Calculated properties

Q: What does DFT (PBEsol) give for Cr3Si-type Mo3Al?
A: The frequency of the highest optical mode at Γ in the computed cell is 353.0 cm^-1, the VRH Poisson's ratio is 0.270, the longitudinal wave velocity of the polycrystalline aggregate is 6.875 km s⁻¹, the transverse wave speed c_T in a polycrystalline solid is 3.857 km s⁻¹ and the θ_D from elastic constants is 519.2 K.